Compound; Space group; Case; measured; Method; Remark; Result
BiBr3; -; 2D slab; -; optB88-vdW; -; electron affinity 4.6 eV
MoWSe6; P4mm; -; -; DFT-PBEsol; -; theoretical bandgap 0.0 eV
AuHg3O2; Pmma; on the lattice of TlHg3O2; -; PBE+D3(BJ); -; average DOS within approximately ±0.4 eV of the Fermi level 0.427 states/eV per atom
moncheite (PtTe2); -; +2% uniaxial strain along [0001]; -; r2SCAN+rVV10; -; "average DOS within approximately ±0.2 eV of the Fermi level 0.390 states/eV per atom; average vF 5.356 10⁵ m/s; strain energy Es 0.789 meV per atom; uniaxial stress (tension positive) 0.539 GPa"
ZrTaN2; P-3m1; -; -; DFT-PBEsol; -; mean atomic volume 11 Å³/atom
CdTiN2; R-3m, rhombohedral; +1.6% biaxial strain in the (0001) plane; -; GW (G₀W₀@PBE); -; theoretical bandgap 1.6 eV
K3Li3PAs; R3m; -0.8% biaxial strain in the (0001) plane; -; DFT-PBEsol; -; lattice strain perpendicular to the (0001) planes 0.480 %
BiSbSe3; P2/m, monoclinic; -; -; PW91; doubtful: it includes the strain energy of another functional's geometry; energy relative to the R3m ordering with 33% unlike pairs -2.764 meV per atom
ScGd; Pm-3m, cubic; on the lattice of AgGd; -; DFT (LDA); -; "average DOS within approximately ±0.2 eV of the Fermi level 1.358 states/eV per atom; average vF 3.335 10⁵ m/s; spin polarization near the Fermi level 1.69 %; largest single-site spin moment (m_max) 6.839 Bohr magnetons"
ZrPtNi2Si4; Pm, monoclinic; at 8 GPa; -; DFT-PBEsol; -; "a 4.687 angstrom; b-axis length 3.618 angstrom; lattice constant c 6.260 angstrom; mass per unit volume 8.102 g/cm^3; average nearest-neighbour interatomic distance 2.346 angstrom"
Hf2TaS5Se; Cm, monoclinic; +1.5% biaxial strain in the (001) plane; -; DFT-r2SCAN; -; average DOS within approximately ±0.2 eV of the Fermi level 0.293 states/eV per atom
α-MnSO4; -; spins alternating (001) planes; -; r2SCAN+rVV10; -; magnetic moment 0.0 μ_B/atom
Nb2C; P-3m1, trigonal; +0.5% biaxial strain in the (0001) plane; -; MACE-MPA-0 (machine-learned potential); -; "strain energy Es 0.944 meV per atom; average in-plane stress (tensile positive) 2.143 GPa"
BaLaFe2O6; Fm-3m, cubic; -3% uniaxial strain along [111], other dimensions held; -; SevenNet-l3i5 (machine-learned potential); -; "strain energy Es 8.235 meV per atom; uniaxial stress (tension positive) -7.190 GPa"
MgAg2SiS4; I-4, tetragonal; +4.5% biaxial strain in the (001) plane; -; HSE06@PBE; -; theoretical minimum direct band gap 2.988 eV
InGaSb2; P3m1, trigonal; +2% uniaxial strain along [1-100]; unstrained Ga0.5In0.5Sb (alloy, F-43m): band gap = 0.43 eV; DFT-PBE; -; theoretical bandgap 0.0 eV